{"formula": "α-quartz silicon(IV) oxide", "case": "S_{O}–Oᵢ complex, charge +1, C1 symmetry, local vibrational mode: the only one, mainly a stretch of S-O, in a phonon gap", "xc": "r2SCAN", "remark": "its lab check passed, but had no case like this", "harmonic ¹⁶O → ¹⁸O isotope shift for the defect O atom [cm-1]": -38.6, "harmonic frequency shift Δω for ³⁴S substituting for one ³²S at a distance of 1.58 Å from the defect's oxygen [cm-1]": -5.2}
{"formula": "one Re atom on a perfect GaS monolayer without a substrate", "xc": "rev-vdW-DF2 on r2SCAN+rVV10 geometries", "remark": "the same calculation in r2SCAN+rVV10 missed its lab check; a second code binds it more weakly", "maximum binding energy over all sites, relative to the free atom (positive = bound) [eV]": 4.26}
{"formula": "amorphous In-Zn oxide (In:Zn = 1:1)", "case": "O atom (bonded to 3 In and 1 Zn at 2.00 to 2.39 Å), defect-free, quenched sample 1", "xc": "HSE06 on r2SCAN geometries", "remark": "such values missed their lab check; a learned potential made the glass", "¹⁷O C_Q [MHz]": 2.49}
{"formula": "adsorbed CNH₂ on Rh(111) with preadsorbed C at 4.0 atoms/nm²", "case": "1.01 nm² of surface per periodic cell", "xc": "rev-vdW-DF2", "remark": "this method missed its lab check on clean surfaces", "formation energy relative to CH₄(g), NH₃(g) and H₂(g) [eV]": 0.80, "change in E_ads with respect to the pristine surface (positive = less strongly bound) [eV]": 0.22}
{"formula": "wurtzite AlN alloyed with Zn at 8.33% of the metal sites and O at 8.33% of the non-metal sites", "case": "zero pressure, one Al₄₄Zn₄N₄₄O₄ SQS", "xc": "r2SCAN+rVV10", "O effective coordination number": 3.4, "mean bond length around O [Å]": 1.900}
{"formula": "the gas-phase dissociation NiPr2⁺ (rearranged) → NiPr + iPr⁺", "case": "parent molecule: diisopropylaminyl radical", "xc": "ωB97M-V//ωB97X-D3(BJ)", "remark": "not checked against measurements", "energy change on dissociation at 0 K [eV]": 5.22}
{"formula": "solid Ga(C8H19Sb)(tBu)3 (C8H19Sb has SMILES C[CH2][Sb]([CH2]C)[C](C)(C)C)", "case": "crystal of discrete molecules packed in P21/c, 4 f.u. in the primitive cell", "xc": "PBE0-D4//rev-vdW-DF2", "remark": "the same calculation in rev-vdW-DF2 missed its lab check on differences between like compounds", "static energy of sublimation ΔE_sub, phonons and molecular vibrations excluded [kJ/mol]": 103.3, "heat of sublimation at 298 K (approximated as static energy − 2RT) [kJ/mol]": 98.3, "D4 dispersion contribution to the static sublimation energy [kJ/mol]": 122.2}
{"formula": "the gas-phase dissociative ionization e⁻ + MoOCl2 → MoCl2⁺ + O + 2 e⁻", "xc": "B2GP-PLYP-D3(BJ)//ωB97X-D3(BJ)", "remark": "not checked against measurements", "thermochemical threshold E_th(0 K) [eV]": 15.45}
{"formula": "gaseous SnCl(NMe2)⁺", "case": "doublet, cation of: chloro(dimethylamido)tin", "xc": "ωB97X-D3(BJ)", "remark": "a structure keeps a stray imaginary mode", "energy of zero-point vibrations [eV]": 2.209}
{"formula": "NH on the SiCl-modified CoSi₂(111) slab (silicon termination, initial SiCl surface density 5.4 per nm²)", "case": "1.12 nm² of surface per periodic cell", "xc": "rev-vdW-DF2", "net adsorbate charge (Bader partitioning of the electron density) [e]": -1.26, "Δφ on adsorption [eV]": -0.10, "highest harmonic vibrational frequency of the adsorbate [cm-1]": 3369}
{"formula": "Ga2O3", "sg": "C2/m", "case": "β-gallia-type structure, axes b < c < a, β = 104°, in hydrostatic tension", "xc": "r2SCAN", "remark": "past the first instability in r2SCAN", "strain energy at 4% mean linear strain [meV per atom]": 74.9, "strain energy at 4.5% mean linear strain [meV per atom]": 93.1, "strain energy at 4.8% mean linear strain [meV per atom]": 102.6}
{"formula": "pseudomorphic Fe on Pd(110)", "case": "1 monolayer", "xc": "r2SCAN+rVV10", "remark": "the slab's magnetism may be an artefact", "E_vac − E_F [eV]": 3.91, "shortest distance between the first layer and substrate Pd atoms [Å]": 2.44, "Bader charge q per atom, first atomic layer [e]": 0.59, "absolute Hirshfeld spin moment per atom of the top layer [μB]": 3.53, "d-band centre of the outermost atomic layer, referenced to the Fermi energy [eV]": -1.98}